First-principles data

Q: What does MACE-MPA-0 (machine-learned potential) give for BaAl2ZrO6 in P4/mmm?
A: The bulk elastic modulus is 175 GPa.

Task: estimate the PET-OMAD-S (machine-learned potential) result for CaHfPt2 in Amm2.
Answer: bulk elastic modulus 110 GPa

Task: estimate the SevenNet-l3i5 (machine-learned potential) result for BiAl3O6 in Cm.
Answer: bulk elastic modulus 98 GPa

Task: estimate the PET-MAD-S 1.6 (machine-learned potential) result for Ti8CN3 in P2/m.
Answer: bulk elastic modulus 196 GPa

Task: estimate the DFT (PBEsol) result for Ba2TiO4 in I4/mmm.
Answer: bulk elastic modulus 116 GPa

Task: estimate the rigid-ion Morse (force field) result for BaSrZrTiO6 in P4/n (remark: doubtful).
Answer: bulk elastic modulus 171 GPa

Q: What does MACE-MPA-0+D3(BJ) (machine-learned potential) give for beta-KBiS2?
A: The bulk elastic modulus is 40 GPa.

Experiment gives TiN (Fm-3m) a bulk modulus of 277 GPa.
Task: estimate the DFT (PBEsol) result for rock-salt TiN in Fm-3m.
Answer: bulk elastic modulus 301 GPa

Task: estimate the DFT (PBE) result for ScInGaN3 in P-3m1.
Answer: bulk elastic modulus 185 GPa

Task: estimate the PET-OMat-S (machine-learned potential) result for InGa4As2Sb3 in R3m.
Answer: bulk elastic modulus 47 GPa

In the lab, Nb (Im-3m) shows a bulk modulus of 170.2 GPa (300 K).
Task: estimate the rev-vdW-DF2 result for bcc Nb.
Answer: bulk elastic modulus 174 GPa

Q: What does PET-OMat-S (machine-learned potential) give for RuCoPdNi in Pmmm?
A: The bulk elastic modulus is 189 GPa.

In the lab, HfO2 (PbCl2 type, Pnma) shows a bulk modulus of 340 GPa.
Q: What does DFT (PBEsol) give for cubic HfO2?
A: The bulk elastic modulus is 244 GPa.

Task: estimate the PET-OMAD-S (machine-learned potential) result for Cs2Sn2Cl5Br in Cmmm.
Answer: bulk elastic modulus 24 GPa

Q: What does DFT (PBEsol) give for ScAuSTe in Pmm2?
A: The bulk elastic modulus is 44 GPa.

Task: estimate the PET-OMat-S (machine-learned potential) result for Mn2NiO3 in P-3m1.
Answer: bulk elastic modulus 155 GPa